First-principles data

amorphous oxide of In and Ga in the atomic ratio 2:1, 108 O atoms, defect-free, quenched sample 3
functional: DFT (r2SCAN)
remark: not checked against measurements; a learned potential made the glass
site-to-site standard deviation of the initial-state oxygen 1s core-level shift: 0.39 eV
lowest O 1s binding energy relative to the mean over O atoms (initial state): -0.78 eV
maximum initial-state O 1s binding-energy shift relative to the mean over these atoms: 1.18 eV

Si vacancy on the Si-terminated C40-NbSi2(10-11) surface, top atoms shifted to the lowest form found in the cut's own cell
functional: RPBE + transition-state theory with r²SCAN vibrations
remark: the same calculation in r2SCAN missed its lab check on pure metals' adatoms; its lowest form is 2 × Si vacancy plus Si adatom; a lower path may exist; this form of the face wouldn't be stable in equilibrium
log10 of the defect diffusion coefficient in cm²/s at 300 °C perpendicular to [010]: -9.6
log10 [δ_sD_s (cm³/s)] across [010], 100 °C, stoichiometric compound: -27.8
log10 [δ_sD_s (cm³/s)] across [010], 300 °C, stoichiometric compound: -21.2
log10 [δ_sD_s (cm³/s)] across [010], 400 °C, stoichiometric compound: -19.4

reaction Ir(C2H4)2(Cp)* + H* → Ir(C2H4)2* + CpH* on Ir(211)
functional: harmonic transition-state theory on RPBE//rev-vdW-DF2
remark: an adsorbate's ring lies on the surface, and has nearly left its metal; a lower path, on which other bonds change too, may exist; the path's real top is probably higher; only an estimate, as no saddle converged
base-10 logarithm of the per-site forward rate constant in s⁻¹ at 200 °C and unit coverages: -4.3
base-10 logarithm of the per-site forward rate constant in s⁻¹ at 300 °C and unit coverages: -1.2
base-10 logarithm of the per-site forward rate constant in s⁻¹ at 400 °C and unit coverages: 0.9

transition state of the gas-phase silylation Rh(acac)(cod) + SiHCl3 → Rh(SiCl3)(cod) + Hacac, singlet path, step 2 of 2; Hacac: acetylacetone (enol), acac: acetylacetonate, cod: 1,5-cyclooctadiene
functional: ωB97X-D3(BJ)
r_Rh–O (bond cleaved in the reaction): 2.00 Å
MBO of the Rh–O bond that breaks in the reaction: 0.46
r_H–Si (bond cleaved in the reaction): 2.35 Å
MBO of the H–Si bond that breaks in the reaction: 0.11
Rh–Si separation for the bond created by the reaction: 2.23 Å
bond order (Mayer) of the Rh–Si bond formed on going from reactants to products: 0.96

C (Fd-3m), Re at a substitutional site, net spin 2 μB at charge +1 and 1 μB at charge 0
functional: hybrid DFT (HSE06)
mass-weighted displacement ΔQ between charge states +1 and 0: 0.19 amu^½ Å
maximum displacement of any atom between the q = +1 and q = 0 geometries: 0.01 Å

monolayer NbOBr2 in the NbOI2 structure, at -1% biaxial strain, in a form with no polar shift, on the polar form's lattice
functional: DFT (PBEsol)
remark: not checked against measurements
energy relative to the polar phase: 1.31 meV per 8-atom cell

amorphous oxide of In and Ga in the atomic ratio 1:2, Ga atom (bonded to 4 O; 2.48 Å from the defect) at interstitial H (charge -1; as a hydroxyl; nearest metals Ga at 2.5 Å, In at 2.6 Å, Ga at 2.8 Å, In at 2.9 Å and Ga at 2.9 Å)
functional: DFT (r2SCAN)
remark: such values missed their lab check; a learned potential made the glass; metals trap two of the electrons, and in HSE06 such forms are almost never as stable as charge +1; includes a lasting rearrangement of the glass
⁷¹Ga NMR quadrupolar coupling parameter C_Q: 18.0 MHz
quadrupolar asymmetry: 0.31

adsorbate-free GaN(11-20), reaction Mg(C5H5)2(g) → MgC5H5* + C5H5* (dissociative adsorption; MgC5H5 goes to the Ga atom and C5H5 to the N atom) at two bonded surface atoms (bare Ga and bare N), 1.14 nm² cell
functional: rev-vdW-DF2//r²SCAN+rVV10
remark: not checked against measurements
binding energy before reaction (negative if bound): -1.31 eV

lone Al ad-atom on Re(0001)
functional: RPBE
remark: the same calculation in r2SCAN+rVV10 missed its lab check on barriers
minimum activation energy for surface diffusion by hopping: 0.215 eV

Mo/o-Hf0.5Zr0.5O2/Mo stack in short circuit ((001)-oriented Pca2_1 film, (110)-oriented metal), 8 cation planes thick, ordered alloy, bcc Mo strained to fit the film, abrupt single-domain model, polarization counted from cubic fluorite, with 1/2 O removed for each outermost cation at its top interface, polarized away from the top interface
functional: TASK on r²SCAN+rVV10 geometries
remark: not checked against measurements
out-of-plane electric field E_film (negative if opposed to the polarization P): 0.8 MV/cm

hydroxylated (101) face of α-cristobalite SiO2 with 4.9 OH nm⁻² present as single silanols, those unreacted O-H bonds that were held in place (4 per cell) around the step O-HfI3* + H2O → O-HfI2(OH)* + HI (earlier: HfI4 binds at O-H and loses I as HI), 1.6 nm² cell
functional: finite-field PBEsol
remark: not checked against measurements; each bond is taken as a local mode
sum of the infrared intensities of their stretching vibrations before the step, for light polarized along the surface normal: 180 km/mol

InGaZnO4, recoiling O atom, layered, Ga/Zn-ordered structure, axes b < a < c, bonded to 1 Ga and 3 In, 182-atom cell at 0 K, kicked about 3° off [100], 62° from pointing at a bonded neighbour, on a line that passes 0.9 Å from the In atom 3.9 Å ahead
functional: r²SCAN molecular dynamics
remark: this method missed its lab check in oxides; may be off, as a trajectory didn't conserve energy well; may depend on the k-points and the cell's size; from the kinematics of one head-on collision with a free atom
threshold H ion energy for any lasting displacement damage: 61.4 eV
threshold He ion energy for any lasting displacement damage: 21.4 eV
threshold B ion energy for any lasting displacement damage: 14.2 eV
threshold F ion energy for any lasting displacement damage: 13.8 eV
threshold Ar ion energy for any lasting displacement damage: 16.8 eV
threshold As ion energy for any lasting displacement damage: 23.6 eV

amorphous oxide of Ga and Zn in the atomic ratio 5:1, O atom (bonded to 4 Ga; 3.78 Å from the defect) at an O vacancy holding two H (charge +2; as one H on metal and a hydroxyl; the missing O was bonded to 3 Ga; nearest metals Ga at 1.8 Å, Ga at 2.0 Å, Ga at 2.2 Å, Ga at 3.1 Å and Zn at 3.6 Å)
functional: LAK on r²SCAN geometries
remark: such values missed their lab check; a learned potential made the glass
¹⁷O quadrupolar coupling constant C_Q: 1.72 MHz

vacant O site near the interface between SiO2 and relaxed Si0.5Ge0.5(001), 3.1 Å into the amorphous SiO2 from interface 1, at a site bonded to 2 Si
functional: TASK
remark: one site in one model; one charge is only metastable; the same calculation in HSE06 missed its lab check
thermodynamic charge transition level ε(+1/0) referenced to the Si0.5Ge0.5 valence band maximum: -2.84 eV

an O vacancy near the interface of Al-doped HfO2/SiO2 on Si(001), 0.8 Å into the amorphous SiO2 from interface 2, the first interface of SiO2 with HfO2, total charge 0, reaction: Si-Si + HF → Si-F + H-Si
functional: r²SCAN + transition-state theory with a kT/h prefactor
remark: one path at one site in one model; may include a change elsewhere in the stack; not checked against measurements
log10(kf/s⁻¹) with zero-point energy correction at 125 °C: 3.4
log10(kf/s⁻¹) with zero-point energy correction at 400 °C: 7.5
log10 of the reverse-reaction rate per second with zero-point vibrational energy correction, 125 °C: -16.0
log10 of the reverse-reaction rate per second with zero-point vibrational energy correction, 400 °C: -4.0

Ti substituting for Al at the Σ11 (113)[1-10] symmetric tilt grain boundary in L12 Al3Sc, 0.9 solute atoms per nm²
functional: DFT (r2SCAN)
remark: the functionals differ on the solute's moment
magnetic moment of the Ti solute: 1.35 μ_B

ZrO2:Be (Pca2₁, 3.12% cation-site substitution, 1.56% of O sites vacant for charge balance), (111) film at 0% biaxial strain, one quasi-random Zr31BeO63 cell, lowest unconstrained path found for polarization reversal in 32 formula units
functional: DFT (r2SCAN)
remark: not checked against measurements
energy barrier to polarisation reversal, ΔEb: 19.7 meV per formula unit

the aqueous oxidation of the Ga-P bond of Ga(OH)2(H2O)-PH2 (a cluster model of GaP) by H2O2, no further explicit waters, etchant at 1 mol/L, multistep oxidation
functional: DLPNO-CCSD(T)/CBS//B3LYP-D4 plus ωB97M-V/SMD solvation
remark: this method missed its lab check; includes the metal's uptake of water; the metal may hold too few waters
Gibbs free energy of the reactant complex relative to the separated reactants at 25 °C: 10.1 kJ/mol
Gibbs energy of the first transition state relative to the separated reactants (Ga-O forms, Ga-O breaks and H transfer, 25 °C): 73.3 kJ/mol
Gibbs energy change at 25 °C from the separated reactants to the first intermediate (bond uncleaved, metal bearing a new group other than water): 12.1 kJ/mol
ΔG(separated reactants → TS2) at 25 °C with 3 H transfers in TS2: 95.1 kJ/mol
ΔG(separated reactants → Int2) at 25 °C, with the bond still intact and a new ligand other than water on the metal: 25.1 kJ/mol
relative free energy of the third TS with respect to the separated reactants, P-O forms, Ga-P breaks, O-O breaks and H transfers, 25 °C: 83.6 kJ/mol

monoclinic HfO2, Ca replacing Hf next to C replacing O, in its lowest form at each charge
functional: DD-r²SCAN
remark: not checked against measurements
relaxation volume ΔV_rel of the 0 charge state: 11.4 Å³

cubic Y2O3, Al replacing Y next to Al replacing Y, charge 0, C1 symmetry, atom: the defect's Al with the longer distance to its nearest O, with 5 O as neighbours
functional: DFT (r2SCAN)
remark: the structure may be metastable in r2SCAN
largest wavenumber from the one-atom partial Hessian (rest of the lattice frozen): 435 cm-1
single-atom vibrational frequency along the axis of intermediate stiffness with all other atoms frozen: 399 cm-1
Einstein-oscillator wavenumber ν̃_E for one atom vibrating along its axis of smallest force constant in an otherwise rigid lattice: 311 cm-1

a-InGaZnO (In:Ga:Zn = 10:1:1), O atom (bonded to 3 In and 1 Zn; 2.90 Å from the defect) at an O vacancy (charge +2; the missing O was bonded to 2 In and 1 Ga; nearest metals Ga at 2.1 Å, In at 2.4 Å, In at 2.4 Å, Zn at 2.9 Å and In at 3.5 Å)
functional: HSE06 on r²SCAN geometries
remark: such values missed their lab check; a learned potential made the glass
¹⁷O quadrupolar coupling constant C_Q: -2.86 MHz

gaseous GaMe(CF3), name: methyl(trifluoromethyl)gallium
functional: binary-encounter-Bethe (BEB) theory on G0W0 levels//ωB97X-D3(BJ)
remark: this method missed its lab check
maximum of the total ionization cross section σ_ion(E) for electron collisions: 11.3 Å²

reaction Ni(Me-amd)2(g) + BH3(g) → Ni(s) + BH2N(C(CH3)(NCH3))(CH3)(g) + HMe-amd(g), HMe-amd: N,N'-dimethylacetamidine, Me-amd: N,N'-dimethylacetamidinate
functional: rev-vdW-DF2
remark: this method missed its lab check, putting depositions too far uphill
E_elec(products) − E_elec(reactants): -2.80 eV
Gibbs reaction energy at 200 °C, all gases at 1 bar each: -2.65 eV
Gibbs reaction energy at 300 °C, all gases at 1 bar each: -2.65 eV
Gibbs reaction energy at 400 °C, all gases at 1 bar each: -2.64 eV

H3O⁺-assisted hydrolysis of In(NH2)2(NH3)–NHIn(NH2)2(NH3) (a cluster mimicking InN) at the In–N bond in water, 3 further explicit waters, etchant at 1 mol/L, hydrolysis
functional: PBE0-D3(BJ)/SMD//B3LYP-D4
remark: this method missed its lab check; includes the metal's uptake of water; the metal may hold too few waters; forms with a further bridge, which can be much lower, were left out
Gibbs free energy of the reactant complex relative to the separated reactants at 25 °C: -325.1 kJ/mol
ΔG(separated reactants → TS) at 25 °C for In–N rupture: -251.3 kJ/mol
relative Gibbs energy of the post-reaction complex (25 °C, separated reactants as zero): -289.5 kJ/mol

TiSi (Pnma), V on Si's site
functional: optB86b-vdW on r²SCAN geometries
remark: not checked against measurements
heat of solution of vanadium (references: bulk V and bulk Si): 2.52 eV

germanium (space group Fd-3m) with a substitutional oxygen concentration of 1.4×10²¹ atoms/cm³ (3.12 at.%), periodic array of neutral dopants, at the undoped r2SCAN lattice, site symmetry mm2, no spin-orbit coupling, conduction band edge taken at L
functional: DFT (r2SCAN)
remark: not checked against measurements; the host is distorted throughout the cell; another form is close in energy, and other methods may prefer it; its carriers are neither clearly free nor bound
doping-induced shift of the lowest level of the split conduction band edge: -0.449 eV
CB-edge spectral weight in the lowest split level: 7 %
conduction band edge shift ΔEc on doping (second-lowest split level): -0.245 eV
fraction of conduction-band-edge spectral weight in the second lowest of the split levels: 20 %
energy shift due to doping of the third-lowest-lying level of the split conduction band bottom: 0.144 eV
third-lowest split CB-edge level spectral weight: 24 %

the reaction HI* → H* + I* on Al/Cu-terminated θ-CuAl2(101)
functional: rev-vdW-DF2
remark: not checked against measurements
ΔE of reaction with adsorbates at infinite separation: -1.68 eV

O diffusion along the Σ7 (21-30)[0001] symmetric tilt grain boundary in hcp Ru
functional: RPBE
remark: the same calculation in r2SCAN missed its lab check
segregation energy from the Ru lattice interior, most stable bulk site as reference (negative = stable segregation): -1.91 eV

diffusion of Ru along the Σ3 (112) symmetric tilt grain boundary with a [1-10] tilt axis in bcc Mo
functional: DFT (PBEsol)
remark: the same calculation in r2SCAN missed its lab check
segregation energy from the Mo lattice interior, most stable bulk site as reference (negative = stable segregation): -0.42 eV

diamond-cubic Ge (Fd-3m), Ag at a substitutional site, at the measured lattice, charge -2, spin 1/2, about Cs symmetry, nucleus: Ge with 4 Ge at 2.44 to 2.46 Å, 2.44 Å from the atom with the most spin, mean of 2 alike
functional: r²SCAN on HSE06 geometries
remark: probably depends on the cell's size; sensitive to the k-mesh; the isotropic part lacks core polarization
a_iso(⁷³Ge): -7.72 MHz
⁷³Ge dipolar hyperfine constant T (A∥ = a_iso + 2T): -1.38 MHz

wurtzite AlN (P63mc), Ni on Al's site, charge -1, 2 unpaired electrons
functional: hybrid DFT (HSE06)
remark: from a small supercell, whose images affect the defect strongly; the force constants are rough
minimum principal value of the onsite force-constant tensor Φii of the nickel atom: 10.9 eV/Å²
Ni self-force constant in the principal direction of intermediate stiffness: 12.9 eV/Å²
on-site spring constant k_max of nickel in the direction of greatest stiffness: 13.1 eV/Å²

splitting of chemisorbed AlF2I into adsorbed AlFI and a fluorine adatom on Al-terminated NiAl(100)
functional: r²SCAN+rVV10//rev-vdW-DF2
remark: this method puts whole depositions too far uphill
ΔE of reaction with adsorbates at infinite separation: 0.26 eV